First-principles data

Compound, Symmetry, System, Theory, Result
GeSe2, P-3m1, "sheet, 2 layers", RPBE+SOC, electronic density of states near the Fermi level (within about 0.2 eV) 0.231 states/eV per atom
TiMoN2, P-6m2, -, PBE, electronic density of states near the Fermi level (within about 0.2 eV) 0.601 states/eV per atom; mean Fermi speed 2.514 10⁵ m/s; GH 154.5 GPa; Young's modulus (Voigt–Reuss–Hill average) 395.9 GPa; elastic constant C11 529.2 GPa; elastic constant C12 206.4 GPa
ordered NiGe0.5Si0.5, "P21, #4", "(001) surface, film 9.2 angstroms in thickness", r2SCAN, electronic density of states near the Fermi level (within about 0.2 eV) 0.280 states/eV per atom
C54 titanium digermanide, -, "(001) surface, film 11.0 angstroms in thickness", PBEsol, electronic density of states near the Fermi level (within about 0.2 eV) 0.760 states/eV per atom
rock salt indium nitride, "Fm-3m, #225", "(001) surface, film 9.3 angstroms in thickness", WC, electronic density of states near the Fermi level (within about 0.2 eV) 0.179 states/eV per atom
FeB-type TiSi, Pnma, "(001) surface, 9.9 Å film", BLYP, electronic density of states near the Fermi level (within about 0.2 eV) 0.852 states/eV per atom
In5P3Bi2, "I-4m2, #119", "(100) surface, film 6.6 angstroms in thickness", r2SCAN, electronic density of states near the Fermi level (within about 0.2 eV) 0.134 states/eV per atom
TiNiSi4, "R-3m, #166", "(11-20) surface, film 7.3 angstroms in thickness", LDA, electronic density of states near the Fermi level (within about 0.2 eV) 0.456 states/eV per atom
211 MAX phase vanadium aluminum carbide, -, "(11-20) surface, film 7.2 angstroms in thickness", SCAN, electronic density of states near the Fermi level (within about 0.2 eV) 0.616 states/eV per atom
gallium, "R-3m, #166", "(0001) surface, film 12.3 angstroms in thickness", rev-vdW-DF2, electronic density of states near the Fermi level (within about 0.2 eV) 0.462 states/eV per atom
Ni2AlAs, "Pmn21, #31", "(100) surface, film 7.0 angstroms in thickness", PBE, electronic density of states near the Fermi level (within about 0.2 eV) 0.518 states/eV per atom
C54 titanium disilicide, -, -, PBE, electronic density of states near the Fermi level (within about 0.2 eV) 0.372 states/eV per atom